{"formula": "tetragonal Ba2AgS2I2", "sg": "No. 139", "xc": "r2SCAN+rVV10", "DOS at EF with SOC [per eV per atom]": 0.11}